DFT results

We ran PBEsol on a neutral zirconium-site vacancy (V<sub>Zr</sub>) in Zr<sub>2</sub>AgZn<sub>6</sub> (space group P6/mmm, No. 191) (27-atom simulation cell, with respect to the elemental phases) and found that its formation energy is 2.41 eV.
When LaH6P3O12 (space group P3) is calculated with HSE06, the calculated widest gap near the Fermi level is 7.327 eV and the calculated gap between filled and empty levels is 7.327 eV.